Computed values

- O-vacancy defect in an a-In-Zn-O film composition of In:Zn = 1:3 (atomic), electron chemical potential at the CBM, ½O2 as the reservoir: DD-PBE0 (remark: a learned potential made the glass; not checked against measurements) std. dev. over samples of E_f at the most stable site, charge +2 0.31 eV
- H_i defect in amorphous In-Mg oxide, cation ratio In:Mg = 5:1, electron chemical potential at the CBM, ½H2 as the reservoir: HISS (remark: a learned potential made the glass; not checked against measurements) std. dev. over samples of E_f at the most stable site, charge +1 0.13 eV, sample-to-sample spread (1σ) in the formation energy at the most stable site for charge -1, taking only the hydride form for charge -1 0.13 eV